First-principles data

compound, space group, system, functional, remark, solute-vacancy binding energy (positive if they attract) [eV]
tantalum carbide, "Fm-3m, cubic", "Os diffusion via vacancies, C-site substitutional–vacancy pair, vacancy also on the C site", RPBE on r²SCAN geometries, not checked against measurements, 0.14